DFT results

Within hybrid DFT (HSE06), antisite Ga on the As sublattice in zinc-blende gallium arsenide (space group #216) (charge +1, spin 3/2, about Td symmetry, nucleus: As with 4 Ga at 2.45 Å, 6.95 Å from the atom with the most spin, mean of 12 alike) (remark: the ground state is unsure) is found to have a ⁷⁵As NQCC of 4.20 MHz, an EFG asymmetry parameter η of 0.03, a spin density integrated over the atom's Voronoi cell of 0.003 electrons and a site-projected net spin of p character (PAW sphere) of 0.002 electrons.